Computed values

[PET-MAD-S 1.6 (machine-learned potential)] MgZnCdS2Se (Cc): cell volume per atom = 23.4 Å3/atom
[r²SCAN+D3(BJ)] Sn4PtS8Se2 (Cm): cell volume per atom = 23.1 Å3/atom